With rev-vdW-DF2, we obtain for SiHCl3 adsorbed on Si-terminated NbSi2(10-12) precovered with 3.9 CH3O per nm² (1.53 nm² cell) (remark: it may split as it lands) a longest Cl–Si bond in the adsorbed species of 2.06 angstrom and a Si–H bond distance in the adsorbate of 1.48 angstrom. With rev-vdW-DF2, we obtain for SiCl4 adsorbed on Si-terminated tetragonal WSi2(112) precovered with 7.2 N per nm² (1.24 nm² cell) (remark: the surface itself rearranges) a longest Cl–Si bond in the adsorbed species of 2.05 angstrom.